hybrid DFT (HSE06) predicts that Ta on Hf's site next to interstitial H in monoclinic HfO2 [P21/c] (charge -1, spin 1/2, about C1 symmetry, nucleus: Hf with 7 O at 2.07 to 2.25 Å, 3.49 Å from the atom with the most spin) (remark: hardly checked against measurements for such a metal; the isotropic part lacks core polarization) has a Hf-177 isotropic HFCC of 8.63 MHz and a ¹⁷⁷Hf anisotropic hyperfine parameter b (A∥ = a + 2b) of 0.22 MHz. hybrid DFT (HSE06) gives a vacancy–La defect pair (V(O)–La(Hf)) in ordered Hf0.5Zr0.5O2 [Pc] (polar orthorhombic phase, Hf and Zr in alternate (001) planes, charge -2, spin 1/2, on the O site with 2 Hf and 1 Zr at a mean 2.11 Å, about C1 symmetry, nucleus: Hf with 6 O at 2.06 to 2.27 Å, 3.36 Å from the atom with the most spin) (remark: hardly checked against measurements for such a metal; the isotropic part lacks core polarization) a Hf-177 isotropic HFCC of -24.8 MHz and a ¹⁷⁷Hf anisotropic hyperfine parameter b (A∥ = a + 2b) of 2.39 MHz.